| compound | space group | case | functional | remark | result |
|---|---|---|---|---|---|
| Tl2ZnSiTe4 | I-42m | (100) surface, 8.3 Å film | HSE06 | - | electron affinity χ 4.54 eV |
| Ca2Ir2InSn3 | Cm | (010) surface, 6.5 Å film | HSE12s | - | calculated band-gap energy 0.00 eV |
| AuCoK$_2$O$_4$ | Amm2, orthorhombic | - | r²SCAN | - | formation energy from the elements -1.19 eV atom⁻¹ |
| CCoMgY$_2$ | P4/mmm, tetragonal | - | rev-vdW-DF2 | - | average DOS within approximately ±0.4 eV of the Fermi level 0.611 states/eV per atom |
| Ca$_2$Ga$_4$NiRh$_3$ | P-4m2, tetragonal | - | rMS-RPBEl | - | average DOS within approximately ±0.4 eV of the Fermi level 0.385 states/eV per atom |
| AlIn$_4$N$_5$ | I-4m2, tetragonal | (100) slab, 6.9 Å thick | SCAN | doubtful: the cells may differ in a second way, such as a distortion that only some of them made, so their differences needn't come from the stated change | electron affinity χ 4.60 eV |
| AlIn$_2$N$_4$Sc | I-4, tetragonal | (100) slab, 4.8 Å thick | r²SCAN | - | valence band maximum below the vacuum level 4.40 eV |
| CaGa$_2$Rh$_3$ | P6/mmm, hexagonal | Zn on the Ga site (Zn$_\text{Ga}$), site fraction 1/12 | r²SCAN | - | a 5.576 Å; c lattice constant 3.802 Å; average nearest-neighbor distance at the 6-coordinate dopant site 2.514 Å; volume change per atom -0.144 % |